Computed values

Calculations on LaCoNb2O7Br in P4/mmm, #123 with TASK yield a net spin moment of 0.25 μB/atom. Calculations on TiMn2Pt in P4/mmm, #123 (spins up-up-down-down) with DFT (LDA) yield a net spin moment of 0.00 μB/atom. With DFT (r2SCAN), we obtain for MgVO3 in Cmcm, #63 (-1% biaxial strain in the (010) plane) a net spin moment of 0.20 μB/atom. With DFT (LDA), we obtain for Ta2W6NbCo in Amm2 a net spin moment of 0.17 μB/atom. With DFT (LDA), we obtain for FeGa in Pm-3m (on the lattice of AgGa) a net spin moment of 1.16 μB/atom. Calculations on Fe14AlGa in Cmmm, #65 with DFT-PBEsol yield a net spin moment of 1.84 μB/atom. Calculations on Sr3CuRuO6 in C2/c, #15 with SOGGA yield a net spin moment of 0.17 μB/atom. With DFT-PBEsol, we obtain for Mo4CoGaS8 in F-43m, #216 a net spin moment of 0.13 μB/atom. Calculations on V5Te8 in C2/m with DFT (r2SCAN) yield a net spin moment of 0.71 μB/atom. With DFT-PBEsol, we obtain for Ru2Ir9Co in P4/mmm (at 3 GPa) a net spin moment of 0.05 μB/atom. With DFT (LDA), we obtain for MnCuCo4Sn2 in P4/mmm, #123 (-0.75% biaxial strain in the (001) plane) a net spin moment of 0.60 μB/atom. With rMS-RPBEl, we obtain for Pb2MnO3 in P-3m1, #164 a net spin moment of 0.67 μB/atom. Calculations on CsVI6 in F-43m, #216 with WC yield a net spin moment of 0.07 μB/atom. Calculations on LaFeN2 in P3_121, #152 with DFT-PBEsol yield a net spin moment of 0.17 μB/atom. Calculations on La2TbAg in P4/mmm with hybrid DFT (HSE06) yield a net spin moment of 1.99 μB/atom. With hybrid DFT (HSE06), we obtain for Hf5TaVC3 in P3m1, #156 a net spin moment of 0.18 μB/atom.